Computed values

At the HSE06 level, B on C's site next to N on C's site in 3C-SiC (space group F-43m) (in its lowest form at each charge) (remark: not checked against measurements) shows a ΔE^f (q = 0, hydrostatic, ΔV/V0 = -1.5%) of 48 meV, a ΔE^f (q = 0, hydrostatic, ΔV/V0 = +1.5%) of -48 meV, a ΔEf at -2% biaxial strain in the (001) plane, lowest-energy defect orientation, q = 0 of 65 meV, a ΔEf at +2% biaxial strain in the (001) plane, lowest-energy defect orientation, q = 0 of -98 meV, a formation enthalpy change of the defect in charge state 0 with uniaxial loading along [110] to -1% strain, preferred orientation of 17 meV and a formation enthalpy change of the defect in charge state 0 with uniaxial loading along [110] to +1% strain, preferred orientation of -26 meV.
At the HSE06 level, a substitutional lithium impurity at the gallium site in alpha-GaN (energetically preferred configuration in each charge state) (remark: not checked against measurements) shows a variation in defect formation energy with Fermi level at the top of the valence band, charge state -1, isotropic volume change of -1.5% of 44 meV, a variation in defect formation energy with Fermi level at the top of the valence band, charge state -1, isotropic volume change of +1.5% of -53 meV, a formation enthalpy change of the defect in charge state -1 with -2% equibiaxial strain in the (001) plane, Fermi energy at the valence-band edge of 81 meV, a formation enthalpy change of the defect in charge state -1 with +2% equibiaxial strain in the (001) plane, Fermi energy at the valence-band edge of -278 meV, a ΔE_form (-1% strain, uniaxial stress ∥ [100], q = -1, EF at VBM, most stable orientation) of -21 meV and a ΔE_form (+1% strain, uniaxial stress ∥ [100], q = -1, EF at VBM, most stable orientation) of -58 meV.
According to HSE06, interstitial copper neighboring zinc at a substitutional site in diamond cubic Si (energetically preferred configuration in each charge state) (remark: the spin is unsure) has a variation in defect formation energy with Fermi level at the top of the valence band, charge state +1, isotropic volume change of -1.5% of 85 meV, a variation in defect formation energy with Fermi level at the top of the valence band, charge state +1, isotropic volume change of +1.5% of -85 meV and a ΔE_form (+1% strain, uniaxial stress ∥ [110], q = +1, EF at VBM, most stable orientation) of -34 meV.